Simulation summary

[r2SCAN meta-GGA] alpha-quartz silicon dioxide, Zr-S pair (Zr_Si–S_O), charge 0: Bader charge of O (one atom 4.1 Å from the defect's centre) = -1.62 e, Bader charge of Si (one atom 5.0 Å from the defect's centre) = 3.23 e